Ta3O7F (Pmmn, #59) / r²SCAN+rVV10 / ρ: 8.48 g/cm3 / E_coh: 7.37 eV per atom
MoAlSi (P4/nmm) / r²SCAN / ρ: 5.84 g/cm3 / energy relative to the most stable decomposition products: 90 meV per atom / E_coh: 4.96 eV per atom / Fermi-level density of states: 0.66 per eV per atom
KCO (I4/mmm, #139) / r²SCAN / ρ: 2.30 g/cm3 / energy relative to the most stable decomposition products: 357 meV per atom / E_coh: 4.70 eV per atom
SrOsRhP2 (P3221, #154) / r²SCAN / ρ: 7.99 g/cm3 / energy relative to the most stable decomposition products: 40 meV per atom / E_coh: 5.35 eV per atom / Fermi-level density of states: 0.44 per eV per atom
SrMg2 (Fd-3m) / r²SCAN / ρ: 2.40 g/cm3 / energy relative to the most stable decomposition products: -35 meV per atom / E_coh: 1.85 eV per atom / Fermi-level density of states: 0.79 per eV per atom
Li2MgTiO3 (R3m, #160) / r²SCAN / ρ: 3.59 g/cm3 / energy relative to the most stable decomposition products: 150 meV per atom / E_coh: 4.96 eV per atom
RaCaPb2F8 (I-4m2, #119) / r²SCAN / ρ: 6.66 g/cm3 / E_coh: 4.67 eV per atom
Zn2Mo3O8 (P213, #198) / r²SCAN / ρ: 6.03 g/cm3 / energy relative to the most stable decomposition products: 81 meV per atom / E_coh: 5.19 eV per atom
LaRhGe (Pnma, #62) / r²SCAN / ρ: 8.52 g/cm3 / energy relative to the most stable decomposition products: 31 meV per atom / E_coh: 5.37 eV per atom / Fermi-level density of states: 0.31 per eV per atom
Ni2SbTe2 (P63/mmc, #194) / r²SCAN / ρ: 7.56 g/cm3 / energy relative to the most stable decomposition products: -36 meV per atom / E_coh: 3.55 eV per atom / Fermi-level density of states: 0.44 per eV per atom
Cu3S2 (P63/mmc) / r²SCAN / ρ: 5.30 g/cm3 / E_coh: 3.73 eV per atom / Fermi-level density of states: 0.619 per eV per atom
Cs2BrCl5 (P21/m) / r²SCAN+rVV10 / ρ: 3.25 g/cm3 / energy relative to the most stable decomposition products: 6 meV per atom / E_coh: 2.53 eV per atom
InOBr (Pmmn, #59) / r²SCAN / ρ: 5.26 g/cm3 / energy relative to the most stable decomposition products: -7 meV per atom / E_coh: 3.68 eV per atom
BaCaAs2 (P-62m, #189) / r²SCAN+rVV10 / ρ: 4.38 g/cm3 / energy relative to the most stable decomposition products: 35 meV per atom / E_coh: 3.90 eV per atom
ZnMoO4·H2O (P-1, #2) / PBEsol / ρ: 3.88 g/cm3
SrCuScSe3 (Cmcm) / r²SCAN / ρ: 5.27 g/cm3 / energy relative to the most stable decomposition products: -28 meV per atom / E_coh: 4.58 eV per atom
LaSbTe (P4/nmm) / r²SCAN+D4 / ρ: 6.89 g/cm3 / energy relative to the most stable decomposition products: 7 meV per atom / Fermi-level density of states: 0.22 per eV per atom
KBaInBr4 (Pnma, #62) / r²SCAN+rVV10 / ρ: 4.07 g/cm3 / energy relative to the most stable decomposition products: 56 meV per atom / E_coh: 3.49 eV per atom
LaNiGe (P63/mmc, #194) / r²SCAN / ρ: 7.04 g/cm3 / energy relative to the most stable decomposition products: 18 meV per atom / E_coh: 4.90 eV per atom / Fermi-level density of states: 1.07 per eV per atom
TiSnS2 (R-3m, #166) / r²SCAN / ρ: 4.51 g/cm3 / energy relative to the most stable decomposition products: 34 meV per atom / E_coh: 4.58 eV per atom / Fermi-level density of states: 0.57 per eV per atom
LaScBe4C4 (P4/mmm, #123) / r²SCAN / ρ: 4.72 g/cm3 / E_coh: 5.66 eV per atom / Fermi-level density of states: 0.288 per eV per atom
BAsO4 (P2/c, #13) / r²SCAN / ρ: 3.95 g/cm3 / energy relative to the most stable decomposition products: 39 meV per atom / E_coh: 5.19 eV per atom [observed: BAsO4 (phase not stated): density 3.64 g/cm³ (tetragonal)]
Li4Ti11B6O12 (P31m) / r²SCAN / ρ: 4.54 g/cm3 / energy relative to the most stable decomposition products: 54 meV per atom / E_coh: 6.23 eV per atom / Fermi-level density of states: 0.11 per eV per atom
NbS2ICl (P-1, #2) / vdW-DF-cx / ρ: 4.29 g/cm3 / energy relative to the most stable decomposition products: 6 meV per atom